MACE-MPA-0 (machine-learned potential) predicts that Ti2Pt2SiGe [P-4m2] has an energy of mixing ΔE_mix (reference states: TiPtGe and TiPtSi, both in space group F-43m) of -1.772 meV per atom.